DFT results

[r2SCAN + SOC] RbLiZrTe3 (space group P21/m, no. 11): magnitude of the valence-band spin splitting = 0.00 meV, k-linear spin-splitting coefficient of the valence band = 0.00 eV Å, spin-orbit-induced spin splitting in the conduction band = 0.00 meV, spin-splitting coefficient α_CB = 0.00 eV Å
[r2SCAN+U] Mn3Sn3Te2O16 (space group Cm, no. 8): elastic stiffness C11 = 187 GPa, elastic stiffness C12 = 73.6 GPa, elastic stiffness C13 = 73.3 GPa, elastic stiffness C22 = 232 GPa, elastic stiffness C23 = 75.1 GPa, elastic stiffness C33 = 177 GPa